Computed values

crystal; functional; remark; Mo-N separation at the saddle point for the dissociating bond [Å]; ν_imag of the transition state (magnitude, slab frozen) [cm⁻¹]; q_ads(TS), net Bader charge [e]; ΔE_ZPE‡ for the forward reaction [eV]
formation of MoO2Br* and NH2* from MoO2(NH2)Br* on the Mo/N-terminated (001) facet of β-phase Mo2N; rev-vdW-DF2; -; 2.97; 203; -1.54; -0.04
the reaction Mo(CH3C(CH2)(CH3)N)* → Mo* + CH3C(CH2)(CH3)N* on Mo(321); rev-vdW-DF2; an earlier saddle may be higher; 2.56; 74; -1.16; 0.02